Computed values

1. Zr5NiSn3 in P63/mcm, face: (1 0 0), rich: Zr: r²SCAN surface formation energy of the most stable termination of the (100) facet at the upper limit of the zirconium chemical potential 1.39 J m-2, work function of the most stable (100) termination in the Zr-rich limit 4.32 eV